Simulation summary

Compound, Space group, Case, Functional, Remark, Result, measured
hexagonal CuLa3SiS7, No. 173, "Te-on-S substitution (site 2 of 3), sublattice concentration 1/14", r²SCAN+D3(BJ)-ATM, doubtful: it includes the strain energy of another functional's geometry, substitutional energy 1.80 eV, -
trigonal WTaN2 (11-20), No. 156, slab thickness = 7.5 Å, HSE06, "doubtful: the cells may differ in a second way, such as a distortion that only some of them made, so their differences needn't come from the stated change", calculated minimum direct energy gap 0.170 eV, -
FeTeO3F, P21/c, "(001) surface, 12.3 Å film", r²SCAN+rVV10, not the ground state, calculated VBM–CBM gap 1.02 eV, -
trigonal Ta2BaO6, No. 162, "Ru-on-Ta substitution, with 16.7% ruthenium", HSE06, -, calculated maximum gap around the Fermi energy 3.108 eV; calculated energy of the lowest unoccupied state relative to the highest occupied state 3.108 eV; total magnetization of the cell 3 μB; largest atomic spin magnetic moment 2.193 μB, undoped Ta2BaO6 (orthorhombic): band gap 4.1 eV
Hf5S8, R-3m, -, r2SCAN, -, "near-Fermi-level density of states (DOS, window half-width ≈ 0.4 eV) 0.305 states/eV per atom", -
trigonal AlWN2, No. 156, "neutral N self-interstitial, simulation box of 32 atoms", MS-PBEl, -, "near-Fermi-level density of states (DOS, window half-width ≈ 0.4 eV) 0.198 states/eV per atom", -
monoclinic Cu3Ni2RhCo, No. 11, -, PBEsol, -, atomic volume 11.3 Å³/atom, -
tetragonal GaCaBa, No. 129, "neutral O interstitial, pure-element reservoirs, 24-atom supercell", BEEF-vdW, doubtful: it includes the strain energy of another functional's geometry, E_f -4.92 eV, -
cubic SnRhZrLi, No. 216, "Co-on-Rh substitution, sublattice concentration 1/8", AM05, doubtful: it includes the strain energy of another functional's geometry, substitutional energy 1.04 eV, -
cubic CoMnTiGe (110), No. 216, slab thickness = 8.1 Å, PBEsol, -, avg. NN distance rNN 2.430 angstrom; height difference between the highest and lowest nuclei in the film 6.318 angstrom; closest atom–atom distance 2.371 angstrom, -
monoclinic GeSi4C2, No. 8, "Sn-on-Si substitution (site 5 of 8), sublattice concentration 1/24", GFN1-xTB (tight binding), -, "near-Fermi-level density of states (DOS, window half-width ≈ 0.4 eV) 0.202 states/eV per atom", -
VIr2TeSe5, Cm, -, SevenNet-0 (machine-learned potential), -, bulk modulus B 62 GPa, -
tetragonal Ni4Y2GeSb3, No. 115, "Sn-on-Sb substitution (4-fold site), sublattice concentration 1/12", r²SCAN+SOC, doubtful: it includes the strain energy of another functional's geometry, substitutional energy 0.03 eV, -
Pb5Sn2Se7, Immm, "neutral Se vacancy (site 3 of 4), 28-atom cell, from the pure elements", HSE06, doubtful: it includes the strain energy of another functional's geometry, E_f 2.38 eV, -
trigonal NiZr3Hf3Sb2, No. 157, "neutral H interstitial, simulation box of 27 atoms", HSE06, -, "near-Fermi-level density of states (DOS, window half-width ≈ 0.4 eV) 0.451 states/eV per atom", -
rhombohedral Ag6Nb2Ta, No. 166, -, r²SCAN+D3(BJ)+SOC, -, heat of formation 0.28 eV atom⁻¹, -
monoclinic TiZrMgO5 (001), No. 12, slab thickness = 10.2 Å, r2SCAN, -, avg. NN distance rNN 1.921 angstrom; height difference between the highest and lowest nuclei in the film 9.426 angstrom; closest atom–atom distance 1.842 angstrom, -
hexagonal Al2Ti, No. 194, -, r2SCAN, -, heat of formation -0.40 eV atom⁻¹, -
monoclinic Al2In2N3P, No. 6, "neutral In-on-P antisite, simulation box of 32 atoms", PBEsol, -, "near-Fermi-level density of states (DOS, window half-width ≈ 0.4 eV) 0.074 states/eV per atom", -
monoclinic NiCo3Ru2, No. 6, "neutral Ru-site vacancy (site 2 of 4), pure-element reservoirs, 36-atom supercell", r²SCAN+rVV10, doubtful: it includes the strain energy of another functional's geometry, E_f 1.86 eV, -
hexagonal ordered Hf2CSi0.5Ge0.5, No. 187, -, PBEsol, -, atomic volume 15.3 Å³/atom, -
tetragonal InMgCa (001), No. 129, slab thickness = 16.4 Å, r2SCAN, doubtful, "near-Fermi-level density of states (DOS, window half-width ≈ 0.2 eV) 0.544 states/eV per atom", -
In2Ga2PSb3, P3m1, "neutral P vacancy, 32-atom cell, from the pure elements", PBEsol, -, E_f 2.06 eV, -
orthorhombic NiRb2Sb2, No. 63, -, SevenNet-0 (machine-learned potential), without LO-TO splitting, highest phonon wavenumber at q = 0 (without LO–TO splitting) 172 cm⁻¹, -
tetragonal InCrHf2 (110), No. 123, slab thickness = 6.9 Å, PBEsol, -, calculated VBM–CBM gap 0.00 eV, -
tetragonal Pd12Sc3Sb, No. 123, "neutral Sc-on-Pd antisite (site 4 of 5), simulation box of 32 atoms", r2SCAN, -, "avg. 1NN radial relaxation around the defect (+ outward, − inward) 0.063 angstrom; maximum host-atom displacement 0.277 angstrom", -
Ag3SeF2, Immm, "neutral He interstitial, 30-atom cell, from the pure elements", PBEsol, -, E_f 0.89 eV, -
Mn5Si3-type Zr5Si3, P63/mcm, "Nb substituting for Zr (8-fold site), 1 in 20", r²SCAN+SOC, doubtful: it includes the strain energy of another functional's geometry, substitutional energy 0.10 eV, -
rhombohedral Tl2LaRbBr6, No. 146, "Cs-on-Rb substitution, sublattice concentration 1/4", SG4, -, substitutional energy -0.10 eV, -
monoclinic BiCuO2, No. 12, -, r2SCAN, -, heat of formation -0.92 eV atom⁻¹, -
Cu2ZnAlGa, Fmm2, -, OFR2, -, calculated VBM–CBM gap 0.00 eV, -
orthorhombic Zn3Sr4Si, No. 25, "neutral Zn-site vacancy (site 3 of 3), pure-element reservoirs, 32-atom supercell", r²SCAN+rVV10, doubtful: it includes the strain energy of another functional's geometry, E_f 0.76 eV, -